When La3Mn2N6 (space group I4/mmm) is calculated with r²SCAN, the density is 6.75 g/cm³, the energy above competing phases is 36 meV/atom, the cohesive energy is 5.39 eV/atom and the states at Fermi level is 0.35 per eV per atom.

When CuHfTaTe5 (space group P21/m) (non-spin-polarized) is calculated with r²SCAN+rVV10, the density is 7.91 g/cm³, the cohesive energy is 4.49 eV/atom and the states at Fermi level is 0.355 per eV per atom.

We ran r²SCAN on Ta4Ge (space group P1) and found that its density is 15.08 g/cm³, its energy above competing phases is 53 meV/atom, its cohesive energy is 7.35 eV/atom and its states at Fermi level is 0.57 per eV per atom.

When RhC2O5 (space group P1) is calculated with r²SCAN+rVV10, the density is 3.12 g/cm³, the energy above competing phases is 90 meV/atom, the cohesive energy is 5.58 eV/atom and the states at Fermi level is 0.15 per eV per atom.

We ran r²SCAN on Rh5AuC4 (space group P21/c) and found that its density is 9.94 g/cm³, its energy above competing phases is 89 meV/atom, its cohesive energy is 6.02 eV/atom and its states at Fermi level is 0.87 per eV per atom.

When Al2HfS5 (space group I41/amd) is calculated with r²SCAN+rVV10, the density is 4.06 g/cm³, the energy above competing phases is 28 meV/atom and the cohesive energy is 5.13 eV/atom.

We ran r²SCAN on K6Be4O(CO3)6 (space group R-3) and found that its density is 2.17 g/cm³, its energy above competing phases is -37 meV/atom and its cohesive energy is 5.51 eV/atom.

We ran r²SCAN on ZrVGe2 (space group Immm) and found that its density is 7.15 g/cm³, its energy above competing phases is 35 meV/atom, its cohesive energy is 5.16 eV/atom and its states at Fermi level is 0.38 per eV per atom.

We ran r²SCAN on rhombohedral LaAlO3 and found that its density is 6.51 g/cm³, its energy above competing phases is -70 meV/atom and its cohesive energy is 6.83 eV/atom. In the lab, it shows a density of 6.532 g/cm³ (perovskite, from unit-cell volume).

We ran r²SCAN on LiMgCr6GaC3 (space group P3m1) and found that its density is 4.95 g/cm³, its energy above competing phases is 111 meV/atom, its cohesive energy is 4.12 eV/atom and its states at Fermi level is 0.43 per eV per atom.

When Cu2TaNiS4 (space group P-42m) is calculated with r²SCAN+rVV10, the density is 5.15 g/cm³, the energy above competing phases is 70 meV/atom, the cohesive energy is 4.88 eV/atom and the states at Fermi level is 0.05 per eV per atom.

When Zr2Mn3Al (space group R-3m) is calculated with r²SCAN, the density is 6.11 g/cm³, the energy above competing phases is 23 meV/atom, the cohesive energy is 4.40 eV/atom and the states at Fermi level is 0.75 per eV per atom.